Q: What does r²SCAN ΔSCF on r²SCAN+rVV10 geometries give for a C atom (in CF; bonded to F, and to O and Al of the surface) of reacted CF2 (split into CF (on Al and O) and F (on Al)) on pristine (0001) facet of α-phase Al2O3 (adsorbed at an areal density of 0.73/nm²) (remark: not checked against measurements; other products may be lower; less sure, as electrons probably drifted into a level that the hole pulls down)?
A: The ΔEB(C 1s) relative to C bound to 2 F in CF2(g) is -4.43 eV and the C 1s core-level shift minus its initial-state part, relative to C bonded to 2 F in gas-phase CF2 is -3.47 eV.

Task: estimate the HSE06 ΔSCF on r²SCAN+rVV10 geometries result for a C atom (in C4H13N2OZr; bonded to 3 H and N; one of 4 alike) of the adsorbed product of the step O-Zr(NMe2)3* + H2O → O-Zr(NMe2)2(OH)* + HNMe2 (earlier: Zr(NMe2)4 binds at O-H and loses NMe2 as HNMe2) on OH-terminated m-ZrO2(-111) (4.5 bridging OH nm⁻²) (adsorbed at an areal density of 0.75/nm²) (remark: not checked against measurements; the product may have lower forms).
Answer: change in C 1s binding energy from that of C bonded to 3 H and N in tetrakis(dimethylamino)zirconium vapour -0.90 eV

Task: estimate the r²SCAN ΔSCF on r²SCAN+rVV10 geometries result for a C atom (in C4H13N2OZr; bonded to 3 H and N; C-N 1.45 Å) of the adsorbed product of the step O-Zr(NMe2)3* + H2O → O-Zr(NMe2)2(OH)* + HNMe2 (earlier: Zr(NMe2)4 binds at O-H and loses NMe2 as HNMe2) on α-cristobalite SiO2(101) with 4.9 single silanols per nm² (coverage 0.61 per nm²) (remark: not checked against measurements; the product may have lower forms).
Answer: change in C 1s binding energy from that of C bonded to 3 H and N in tetrakis(dimethylamino)zirconium vapour 0.66 eV, C 1s core-level shift in the initial-state approximation, referenced to C with 3 H and one N as bonded neighbors in gaseous Zr[N(CH3)2]4 1.14 eV and final-state (screening) part of the C 1s shift (relative to C bonded to 3 H and N in gaseous Zr(NMe2)4) -0.48 eV

Task: estimate the PBEsol ΔSCF on r²SCAN+rVV10 geometries result for a C atom (bonded to 3 H and N; one of 2 alike) of intact adsorbed SiMe3(NMe2) on HfO2 (amorphous, 6.7 surface OH per nm²) (adsorbed at an areal density of 0.84/nm²) (remark: not checked against measurements; one small patch, and a learned potential made the glass).
Answer: C 1s core-level shift relative to C bonded to 3 H and one N in gas-phase SiMe3(NMe2) -1.19 eV

Q: What does PBEsol ΔSCF on r²SCAN geometries give for the N_C-Si_C complex in cubic diamond (carbon) (charge +1, atom: C with 3 C at 1.52 to 1.55 Å and 1 N at 1.54 Å, 1.5 Å from the defect) (remark: such values missed their lab check)?
A: The C 1s binding energy shift with respect to the pristine bulk is 2.19 eV.

Q: What does PBEsol ΔSCF on r²SCAN geometries give for C_B in hexagonal boron nitride (at the measured lattice, charge +1, atom: C with 3 N at 1.37 Å, part of the defect) (remark: such values missed their lab check)?
A: The C 1s core-level binding energy shift relative to substitutional C on the N site in charge state -1 is 9.73 eV.

Task: estimate the RPBE ΔSCF on r²SCAN+rVV10 geometries result for a C atom (in CH3Zn; bonded to 3 H and Zn) of reacted ZnMe2 (split into CH3Zn (on Rh) and CH3 (on Rh)) on clean (111) surface of rhodium (adsorbed at an areal density of 1.01/nm²) (remark: not checked against measurements; other products may be lower; a charge-transfer final state, so the main line may lie higher).
Answer: core-level C 1s binding-energy shift (relative to C bonded to 3 H and Zn in gaseous ZnMe2, after adding the adsorbate-free surface's work function) -1.64 eV

Task: estimate the PBEsol ΔSCF on r²SCAN+rVV10 geometries result for a C atom (in C9H9O3Ru; bonded to 3 H and C) of the adsorbed product of the step Ru(dmbd)(CO)3 → C9H9O3Ru* + H* (Ru(dmbd)(CO)3 dissociates at a C-H bond of one of the diene's methyls; dmbd = 2,3-dimethylbutadiene) on clean (111) surface of platinum (adsorbed at an areal density of 0.94/nm²) (remark: not checked against measurements; the program warned about the relaxation's electronic state; the product may have lower forms).
Answer: core-level C 1s binding-energy shift (relative to C bonded to 3 H and C in gaseous Ru(dmbd)(CO)3, after adding the adsorbate-free surface's work function) -1.08 eV

Q: What does RPBE ΔSCF on r²SCAN+rVV10 geometries give for a C atom (bonded to H and 2 C, and to W of the surface; one of 2 alike) of intact adsorbed PhSH on bare W(110) (coverage 0.88 per nm²) (remark: not checked against measurements; at best metastable, as a reacted form is lower)?
A: The core-level C 1s binding-energy shift (relative to C bonded to H and 2 C in gaseous PhSH, 1.39 and 1.39 Å from its heavy neighbours, after adding the adsorbate-free surface's work function) is -1.60 eV.

Q: What does PBEsol ΔSCF on r²SCAN+rVV10 geometries give for a C atom (bonded to H, N and 2 C; one of 2 alike) of intact adsorbed SiH3(NiPr2) on 0.25 ML O(hcp)/Ru(0001)-(2×2) (adsorbed at an areal density of 0.99/nm²) (remark: not checked against measurements; at best metastable, as a reacted form is lower; the hole is probably overscreened in this small cell)?
A: The core-level C 1s binding-energy shift (relative to C bonded to H, N and 2 C in gaseous SiH3(NiPr2), after adding the adsorbate-free surface's work function) is -0.44 eV.

Task: estimate the HSE06 ΔSCF on r²SCAN+rVV10 geometries result for a C atom (bonded to 3 H and N; one of 8 alike) of intact adsorbed Hf(NMe2)4 on bare MgO(100) (coverage 0.71 per nm²) (remark: not checked against measurements).
Answer: C 1s CLS vs. the C site with one N and 3 H as bonded neighbours in gas-phase TDMAHf -0.84 eV

Task: estimate the r²SCAN ΔSCF on r²SCAN+rVV10 geometries result for a C atom (in C2H6N; bonded to 3 H and N; one of 4 alike) of reacted Sn(NMe2)4 (split into C4H12Cl2N2Sn (with Cl2 from the slab, with no bond to the surface) and 2 × C2H6N (on Si)) on Si(100)-(2×1), with one Cl on each dimer atom (coverage 0.85 per nm²) (remark: not checked against measurements; other products may be lower).
Answer: C 1s BE shift vs. C bonded to 3 H and N in Sn(NMe2)4(g) -0.64 eV, initial-state contribution to the C 1s core-level shift relative to C bonded to 3 H and N in gas-phase Sn(NMe2)4 0.91 eV and final-state (screening) part of the C 1s shift (relative to C bonded to 3 H and N in gaseous Sn(NMe2)4) -1.55 eV

Task: estimate the PBEsol ΔSCF on r²SCAN+rVV10 geometries result for a C atom (bonded to 3 F and C) of intact adsorbed CF3COOH on Mo(110)-(2×1)-O (θ = 1/2, 3-fold hollow sites) (adsorbed at an areal density of 0.89/nm²) (remark: not checked against measurements; at best metastable, as a reacted form is lower).
Answer: C 1s core-level shift (CLS) referenced to C with 3 F and one C as neighbors in the free CF3COOH molecule, with the surface's pre-adsorption work function added -1.70 eV

Q: What does r²SCAN ΔSCF on r²SCAN+rVV10 geometries give for a C atom (in C4H12NSi; bonded to 3 H and C; one of 2 alike) of the adsorbed product of the step N-H* + SiH2(NEt2)2 → N-SiH2(NEt2)* + HNEt2 on β-Si3N4(0001) surface with 6.0 NH2 and 6.0 NH groups per nm² (adsorbed at an areal density of 0.67/nm²) (remark: not checked against measurements; the product may have lower forms)?
A: The core-level C 1s binding-energy shift (relative to C bonded to 3 H and C in gaseous SiH2(NEt2)2) is -0.88 eV, the initial-state part of the C 1s shift (relative to C bonded to 3 H and C in gaseous SiH2(NEt2)2) is -0.16 eV and the final-state (screening) part of the C 1s shift (relative to C bonded to 3 H and C in gaseous SiH2(NEt2)2) is -0.72 eV.

Q: What does r²SCAN ΔSCF on r²SCAN+rVV10 geometries give for a C atom (bonded to 2 H and 2 C) of intact adsorbed EtCOOH on clean (111) surface of iridium (adsorbed at an areal density of 0.98/nm²) (remark: not checked against measurements; the hole is probably overscreened in this small cell; a charge-transfer final state, so the main line may lie higher)?
A: The core-level C 1s binding-energy shift (relative to C bonded to 2 H and 2 C in gaseous EtCOOH, after adding the adsorbate-free surface's work function) is -0.23 eV and the final-state (screening) part of the C 1s shift (relative to C bonded to 2 H and 2 C in gaseous EtCOOH, after adding the adsorbate-free surface's work function) is -1.58 eV.

Task: estimate the PBEsol ΔSCF on r²SCAN+rVV10 geometries result for a C atom (in C3H5O; bonded to 2 H and 2 C) of reacted EtCOOH (split into C3H5O (on Ni and Si) and OH (on Si)) on bare NiSi(010), in the setting Pnma, whose b is the shortest axis (coverage 0.89 per nm²) (remark: not checked against measurements; the thin slab distorts; the surface is metastable, as it has a lower form; other products may be lower).
Answer: core-level C 1s binding-energy shift (relative to C bonded to 2 H and 2 C in gaseous EtCOOH, after adding the adsorbate-free surface's work function) -2.33 eV

Q: What does r²SCAN ΔSCF on r²SCAN+rVV10 geometries give for a C atom (bonded to 3 H and C; one of 3 alike) of intact adsorbed GaEt3 on InGaZnO4 (amorphous, 6.9 surface OH per nm²) (adsorbed at an areal density of 0.86/nm²) (remark: not checked against measurements; one small patch, and a learned potential made the glass; the surface is metastable, as it has a lower form)?
A: The C 1s binding energy shift relative to C bonded to 3 H and C in gas-phase GaEt3 is -1.10 eV, the initial-state part of the C 1s shift (relative to C bonded to 3 H and C in gaseous GaEt3) is -0.08 eV and the final-state (screening) part of the C 1s shift (relative to C bonded to 3 H and C in gaseous GaEt3) is -1.02 eV.

Q: What does r²SCAN ΔSCF on r²SCAN+rVV10 geometries give for a C atom (in C3H9Si; bonded to 3 H and Si; one of 3 alike) of reacted SiMe3Cl (split into C3H9Si (on O) and Cl (on Zn)) on hydroxyl-terminated wurtzite ZnO(0001) with bridging OH at a surface density of 5.6 nm⁻² (adsorbed at an areal density of 0.92/nm²) (remark: not checked against measurements; the slab has an unscreened polarization field; other products may be lower)?
A: The C 1s core-level shift with respect to C bound to 3 H and Si in gaseous trimethylchlorosilane is -2.81 eV, the initial-state part of the C 1s shift (relative to C bonded to 3 H and Si in gaseous SiMe3Cl) is -1.64 eV and the final-state (screening) part of the C 1s shift (relative to C bonded to 3 H and Si in gaseous SiMe3Cl) is -1.17 eV.

Q: What does PBEsol ΔSCF on r²SCAN+rVV10 geometries give for a C atom (in C2H6N; bonded to 3 H and N; one of 2 alike) of the adsorbed product of the step Hf(NMe2)4 → Hf(NMe2)3* + NMe2* on bare anatase TiO2(101) (coverage 0.86 per nm²) (remark: not checked against measurements; the product may have lower forms)?
A: The C 1s CLS vs. the C site with one N and 3 H as bonded neighbours in gas-phase TDMAHf is -0.47 eV.

Task: estimate the r²SCAN ΔSCF on r²SCAN+rVV10 geometries result for a C atom (bonded to H and 2 C, and to Si of the surface) of intact adsorbed pyrrole on clean C54 TiSi2(001) surface (adsorbed at an areal density of 0.64/nm²) (remark: not checked against measurements; the thin slab distorts; the surface is metastable, as it has a lower form).
Answer: core-level C 1s binding-energy shift (relative to C bonded to H and 2 C in gaseous pyrrole, after adding the adsorbate-free surface's work function) -1.53 eV, initial-state part of the C 1s shift (relative to C bonded to H and 2 C in gaseous pyrrole, after adding the adsorbate-free surface's work function) 1.31 eV and final-state (screening) part of the C 1s shift (relative to C bonded to H and 2 C in gaseous pyrrole, after adding the adsorbate-free surface's work function) -2.84 eV

Q: What does HSE06 ΔSCF on r²SCAN+rVV10 geometries give for a C atom (in C6H18HfN3; bonded to 3 H and N; one of 6 alike) of the adsorbed product of the step O-H* + Hf(NMe2)4 → O-Hf(NMe2)3* + HNMe2 on GaAs(110) with one OH on each surface Ga atom and one H on each surface As atom (adsorbed at an areal density of 0.74/nm²) (remark: not checked against measurements; the surface is metastable, as it has a lower form; the product may have lower forms)?
A: The C 1s CLS vs. the C site with one N and 3 H as bonded neighbours in gas-phase TDMAHf is -0.88 eV.

Q: What does HSE06 ΔSCF give for a C atom (bonded to 4 Si at 1.87 to 1.93 Å; 1.9 Å from the defect's centre; 1.3 Å into the 4H-SiC from the interface at the Si face (0001) of 4H-SiC) at a Si dangling bond (backed by three C) (charge 0; spin moment 1 μB; 0.7 Å into the 4H-SiC from the interface at the Si face (0001) of 4H-SiC) in a stack of nitrogen-containing SiO2 on the ±(0001) surfaces of 4H-SiC (remark: atoms' shifts narrowly missed their lab check; one small model of the interface; the mean of any spin-split line)?
A: The C 1s BE shift vs. the same atom without the defect is 0.04 eV.

Q: What does RPBE ΔSCF on r²SCAN+rVV10 geometries give for a C atom (bonded to 3 H and C) of intact adsorbed MeCHO on clean (0001) surface of cobalt (adsorbed at an areal density of 1.19/nm²) (remark: not checked against measurements)?
A: The core-level C 1s binding-energy shift (relative to C bonded to 3 H and C in gaseous MeCHO, after adding the adsorbate-free surface's work function) is -2.07 eV.